DFT results

[HISS] monoclinic ZrO2, N at an interstitial site (N_i), spin magnetic moments of 0 and 1 μB in charge states +3 and +2, respectively (remark: this method missed its lab check): transition level ε(3+/2+) measured from the VBM = 1.54 eV, transition level ε(3+/2+) measured down from the CBM = 4.60 eV
[HSE06 hybrid DFT] ZrSiO4 in I4_1/amd, Au on the Zr site (Au_Zr) (remark: spin-orbit coupling matters here, and is left out; less sure for a partly filled d or f shell; a charge may not be stable; the host's gap may be too narrow): transition level ε(+/0) measured from the VBM = 0.68 eV, transition level ε(+/0) measured down from the CBM = 5.77 eV
[r2SCAN meta-GGA] wurtzite GaN in P6_3mc, pair made of Fe on the Ga site and a Ga vacancy (Fe_Ga–V_Ga), most favourable atomic arrangement for each defect charge (remark: the spin is unsure; not checked against measurements): transition level ε(+/0) measured from the VBM = 0.15 eV, ∂(ε(+1/0) − E_VBM)/∂P = -13 meV/GPa, d(E_C − E_T)/dp, +1/0 level = 49 meV/GPa
[HSE06 hybrid DFT] zinc-blende ZnS in F-43m, Ag on the Zn site (Ag_Zn), spin magnetic moments of 1 and 0 μB in charge states 0 and -1, respectively: transition level ε(0/-) measured from the VBM = 0.60 eV, transition level ε(0/-) measured down from the CBM = 2.78 eV; vs lab value: ZnS (phase not stated): defect level above the valence band 720 meV (for Ag, acceptor)